First-principles data

Within TPSS, a 2D sheet of cobaltous chloride (P-3m1, #164) (layer count 3) is found to have a highest spin moment of any atom of 2.544 Bohr magnetons.
antiperovskite MgCNi3 was studied in DFT-PBE, where its highest spin moment of any atom equals 0.000 Bohr magnetons.
TiHf2NbO8 (Pmmm, #47) was studied in DFT-PBEsol, where its highest spin moment of any atom equals 0.246 Bohr magnetons.
A neutral H interstitial in LuScSi2O7 (C2) (33-atom cell) was studied in DFT-r2SCAN, where its highest spin moment of any atom equals 0.287 Bohr magnetons.
Within DFT-r2SCAN, a neutral cesium vacancy (site 2 of 2) in Cs2ZrBr3I3 (R3m, #160) (supercell of 36 atoms) is found to have a highest spin moment of any atom of 0.055 Bohr magnetons.
Sulfur incorporated on the chlorine sublattice in BaPCl (Cc, #9) (12.5% S-doped, at a (001) biaxial strain of -3% (ordered structure's axes)) was studied in DFT-PBEsol, where its highest spin moment of any atom equals 0.119 Bohr magnetons.
Within DFT-r2SCAN, Na2LiNi3O6 (P-1) is found to have a highest spin moment of any atom of 0.851 Bohr magnetons.
Within HSE03, M'-type dysprosium orthotantalate (remark: not the ground state) is found to have a highest spin moment of any atom of 4.935 Bohr magnetons.